r2SCANh predicts that BaCa₇Ta₁₆O₄₈ (Cm, monoclinic) (spin-unpolarized) has a calculated energy band gap of 3.88 eV.

HSE06 gives BaCu₂O₄ (P4/mnc, tetragonal) a calculated energy band gap of 2.83 eV.

HSE06 gives Pb₂Sn₅O₁₄ (P4₂/mnm, tetragonal) a calculated energy band gap of 1.76 eV.

DD-RSH-CAM with spin-orbit coupling predicts that Ca3Mg2Te5 (P63/mmc) has a calculated energy band gap of 2.60 eV.

HSE06 gives Al₁₁V₄O₂₄ (R3, rhombohedral) a calculated energy band gap of 2.39 eV.

r²SCAN predicts that Ni₅Zn₄Si₂ (Immm, orthorhombic) has a calculated energy band gap of 0.00 eV.

HSE06 gives TlAgW₂O₈ (P2/c, monoclinic) a calculated energy band gap of 3.04 eV.

HSE06 gives Rh₄Ir₂In₃SbS₄ (P2, monoclinic) a calculated energy band gap of 0.32 eV.

r²SCAN predicts that BaV₂WO₆ (Amm2, orthorhombic) has a calculated energy band gap of 0.87 eV.

HSE06 gives κ-Ga₂O₃ (Pna2₁, orthorhombic) a calculated energy band gap of 4.28 eV. In experiments on Ga2O3 (Pna21), the band gap is 4.9 eV (κ).

HSE06 gives SnGeP4N8 (Pc) a calculated energy band gap of 3.72 eV.

r2SCAN+rVV10 gives MnGeO4 (I41md) a calculated energy band gap of 1.39 eV.

r²SCAN predicts that CaSiO3 (I4/mcm) has a calculated energy band gap of 5.01 eV.

HSE06 gives Dy₅Al₃O₁₂ (Ia-3d, cubic) (remark: 4f levels left out) a calculated energy band gap of 5.45 eV.

HSE06 predicts that CaMgTe₂ (I4₁/amd, tetragonal) has a calculated energy band gap of 2.11 eV.

HSE06 predicts that BaCaYCuTeSe3 (Cmc21) has a calculated energy band gap of 1.74 eV.